{"compound": "CaCuBi(0 1 0) surface", "space_group": "Pnma", "system": "11.5-Å-thick slab", "method": "DFT-HSE06", "calculated energy band gap [eV]": 0.26}
{"compound": "Rb2NaIrBr6(10-10) surface", "space_group": "P-3m1", "system": "6.4-Å-thick slab", "method": "DFT-r2SCAN", "calculated energy band gap [eV]": 2.17}
{"compound": "AgGaSTe", "space_group": "I2_12_12_1", "method": "mBJ", "calculated energy band gap [eV]": 1.57}
{"compound": "Hf3Ti2S4Se6", "space_group": "Cm", "method": "vdW-DF", "calculated energy band gap [eV]": 0.16}
{"compound": "HfSnSe4", "space_group": "P2_1/m", "system": "atomically thin sheet, 2-layer", "method": "HSE06+D3", "calculated energy band gap [eV]": 1.33}
{"compound": "BaAu4As2", "space_group": "C2/m", "system": "(100) surface, 12.0 Å film", "method": "DFT-HSE06", "calculated energy band gap [eV]": 0.00}
{"compound": "TiNb2Ru3(11-20) surface", "space_group": "P-3m1", "system": "4.4-Å-thick slab", "method": "HSE12", "calculated energy band gap [eV]": 0.00}
{"compound": "Ni2AgSn4(10-11) surface", "space_group": "R-3m", "system": "10.9-Å-thick slab", "method": "DFT-HSE06", "calculated energy band gap [eV]": 0.00}
{"compound": "KBr3", "space_group": "P-1", "system": "(110) surface, 10.9 Å film", "method": "DFT-HSE06", "calculated energy band gap [eV]": 2.86}
{"compound": "MnO2", "system": "(001) surface slab, thickness ≈ 10 Å, Se substituted for the outermost O", "method": "HSEsol", "calculated energy band gap [eV]": 0.00}
{"compound": "HfAg(0 0 1) surface", "space_group": "P4/nmm", "system": "6.5-Å-thick slab", "method": "DFT-HSE06", "calculated energy band gap [eV]": 0.00}
{"compound": "CrNi2(0 0 1) surface", "space_group": "I4/mmm", "system": "5.3-Å-thick slab", "method": "HISS", "calculated energy band gap [eV]": 0.00}
{"compound": "ordered Hg0.5Zn0.5Te(1 0 0) surface", "space_group": "Pmn2_1", "system": "6.6-Å-thick slab", "method": "HISS+SOC", "calculated energy band gap [eV]": 2.08}
{"compound": "Hf2Ga2Al", "space_group": "Fdd2", "system": "(100) surface, 9.3 Å film", "method": "HSE03", "calculated energy band gap [eV]": 0.00}
{"compound": "Zr2AuAg(1 1 0) surface", "space_group": "P4mm", "system": "4.9-Å-thick slab", "method": "DFT-HSE06", "calculated energy band gap [eV]": 0.00}
{"compound": "Ca3Ni2Ga4(0 1 0) surface", "space_group": "C2/m", "system": "6.4-Å-thick slab", "method": "DFT-PBEsol", "calculated energy band gap [eV]": 0.00}